formula	space group	case	method	remark	result
amorphous In-Ga oxide (In:Ga = 1:5)	-	Ga atom (bonded to 4 O; 3.92 Å from the defect) at an O vacancy with one H 3.2 Å away (charge -1; as H on metal; the missing O was bonded to 3 Ga; the metals nearest to the vacant site are Ga at 1.6 Å, In at 1.8 Å, Ga at 2.1 Å, Ga at 3.1 Å and Ga at 3.4 Å)	HSE06 on r2SCAN geometries	such values missed their lab check; a learned potential made the glass; metals trap two of the electrons, and in HSE06 such forms are almost never as stable as charge +1	C_Q (e²qQ/h) of ⁷¹Ga 9.6 MHz
oxidation by H2O2(aq) combined with F⁻ of the germanium-silicon bond in the GeH3-SiH3 cluster used to model SiGe	-	3 extra explicit H2O, preassociated etchant at 1 mol/L, multistep oxidation	PBE0-D3(BJ)/SMD//B3LYP-D4	this method missed its lab check	Gibbs free energy change from the separated reactants to the product complex at 25 °C -379.8 kJ/mol
a-Ga-Zn-O (cation ratio Ga:Zn = 1:5)	-	Zn atom (neighbours O at 1.90, 1.92 and 2.00 Å; H at 1.69 Å; nearest metal Zn at 2.77 Å; 1.69 Å from the defect) at interstitial H (charge -1; as H on metal; nearest metals Zn at 1.7 Å, Ga at 1.8 Å, Zn at 2.2 Å, Zn at 3.0 Å and Zn at 3.1 Å)	DFT-r2SCAN	such values missed their lab check; a learned potential made the glass; usually not the lowest form at this charge	⁶⁷Zn C_Q 18.3 MHz; η (EFG) 0.62
dissociation step *CH3C → *CH3 + *C on the Al-terminated (100) facet of NiAl	-	-	optB88-vdW//rev-vdW-DF2	not checked against measurements	reaction energy at infinite separation of the adsorbed species -0.65 eV
bare Ge(100), with buckled dimers (p(2×2))	-	surface Ge atom (bonded to 3 Ge, and to Si of the adsorbate; 0.5 Å below the adsorbate-free surface's top heavy atom) beside reacted Si2Cl6 (split into Cl5Si2 (on Ge) and Cl (on Ge)), coverage 0.78 per nm²	r2SCAN ΔSCF on r2SCAN+rVV10 geometries	its lab check passed, but had no case like this; a 3p hole stands in for the 3d one; other products may be lower	Ge 3d5/2 core ionization energy (relative to the vacuum level of the surface with no adsorbate, calibrated using one experimental peak) 33.95 eV; ΔE_B(Ge 3d5/2) relative to the substrate line 0.15 eV; Ge 3d5/2 initial-state shift vs. the substrate line 0.07 eV; final-state term of ΔE_B(Ge 3d5/2) relative to the substrate peak 0.08 eV
rhombohedral perovskite AlLaO3	-	V_La defect, net spin moment: 1 μB for charge -2, 0 μB for charge -3	DFT-r2SCAN	depends on the cell's size; such values missed their lab check	lattice relaxation energy in charge state -2, starting from the relaxed structure of charge state -3 0.34 eV; electron–phonon coupling strength (Huang–Rhys factor) in charge state -2, from the geometry of charge state -3 4.8; effective phonon energy at charge -2, -2/-3 configuration coordinate 24 meV; lattice relaxation energy in charge state -3, starting from the relaxed structure of charge state -2 0.35 eV; electron–phonon coupling strength (Huang–Rhys factor) in charge state -3, from the geometry of charge state -2 4.9; effective phonon energy at charge -3, -2/-3 configuration coordinate 30 meV
hexagonal La2O3	P-3m1	Mn on La's site, charge -1, spin 5/2, about C3v symmetry, nucleus: O with 1 Mn at 2.08 Å and 3 La at 2.41 to 2.48 Å, 2.08 Å from the atom with the most spin, mean of 3 alike	r2SCAN on HSE06 geometries	in a test radical the isotropic part was over 25% off the all-electron value	¹⁷O Fermi contact term -5.56 MHz; ¹⁷O dipolar hyperfine coupling T (A∥ = a_iso + 2T) 0.44 MHz
a-In-Zn-O (cation ratio In:Zn = 2:1)	-	Zn atom (bonded to 4 O at 1.92 to 2.07 Å), defect-free, melt-quenched sample 8	DFT-r2SCAN	such values missed their lab check; a learned potential made the glass	⁶⁷Zn C_Q 17.9 MHz; η (EFG) 0.61
Ga3AlP4	P-43m	Bi on P's site, an ordered alloy, in the growth that favours it most, with chemical potentials relative to the elements of -0.05 eV for Bi and -1.05 eV for P	r2SCAN with HSE06 band edges	the defect may not keep this charge in a larger cell; not checked against measurements	defect formation energy at the valence band maximum (q = +2) 1.68 eV; defect formation energy at the valence band maximum (q = +1) 1.29 eV
bare α-Al2O3(0001)	-	reaction Ta(NMe2)5 → Ta(NMe2)4* + NMe2* (dissociative adsorption), 1.37 nm² surface cell	r2SCAN+rVV10	charges from the smooth valence density	q_Bader of the atoms that came from the gas, with the products adsorbed -0.15 e
ZnO	-	Cr_Zn defect, charge +1, spin 3/2, about Cs symmetry, nucleus: Zn with 4 O at 1.95 to 2.05 Å, 3.21 Å from the atom with the most spin	r2SCAN on HSE06 geometries	the isotropic part lacks core polarization	a_iso(⁶⁷Zn) 1.97 MHz; Zn-67 anisotropic HFCC A_dip (A∥ = A_iso + 2A_dip) 0.18 MHz
intermediate in the oxidative addition reaction CoH(PF3)3 + H2 → CoH3(PF3)3 in the gas phase	-	singlet spin state, old bonds retained alongside the new	ωB97M-V//ωB97X-D3(BJ) (ωB97X-V for some structures)	not checked against measurements	H(298 K) − ΣH(free reactants, 298 K) -87.0 kJ/mol
aqueous Si-O hydrolysis of Si(OH)3-OPO(OH)2 with H3PO4 as helper (cluster model of phosphosilicate glass)	-	3 added explicit waters, c(etchant) = 1 mol/L, along the associative path	ωB97M-V/C-PCM//B3LYP-D4	this method missed its lab check	Δ‡G at 25 °C (greatest increase from the reactants or any preceding local minimum) 58.7 kJ/mol; log10(k_Eyring/s⁻¹) per bond at 25 °C with 1 mol/L etchant 2.5
rutile GeO2	P42/mnm	Co_Ge defect, M_tot = 0 μ_B at q = -1, M_tot = 1 μ_B at q = -2, metastable state at q = -2	HISS	a lower electronic state was found; such values missed their lab check	free-to-bound emission linewidth at 0 K (hole capture in charge state -2) 0.70 eV
GaAs	-	Rh_Ga defect, charge +2, atom: Ga with 4 As at 2.44 to 2.52 Å, 4.0 Å from the defect	HSE06 ΔSCF on r2SCAN geometries	such values missed their lab check, which had only other elements; one k-point can split like atoms by about 0.3 eV	ΔBE(Ga 2p) vs. defect-free bulk 0.38 eV
hydroxyl-covered anatase TiO2(001) with a terminal OH density of 4.7 × 10¹⁴ cm⁻²	-	surface Ti atom (bonded to 5 O, and to O of the adsorbate; 1.4 Å below the adsorbate-free surface's top heavy atom) beside the adsorbed product of the step O-TiF3* + H2O → O-TiF2(OH)* + HF (earlier: TiF4 binds at O-H and loses F as HF), adsorption density 0.78 nm⁻²	r2SCAN ΔSCF on r2SCAN+rVV10 geometries	its lab check passed, but had no case like this; the real surface's full reconstruction is left out; its calibration, in a metal, may not carry over; the product may have lower forms; less sure for a transition metal in a compound	Ti 2p3/2 core ionization energy (relative to the vacuum level of the surface with no adsorbate, calibrated using one experimental peak) 463.43 eV